Simulation summary

crystal & case & functional & remark & segregation energy from a substitutional site in bulk Mo (negative if bound) (most stable site) [eV] \\
\hline
Nb impurity at the bcc Mo Σ7 (321)[-111] symmetric tilt GB & one impurity atom per 0.93 nm² & DFT (PBEsol) & the same calculation in r2SCAN missed its lab check & -0.26 \\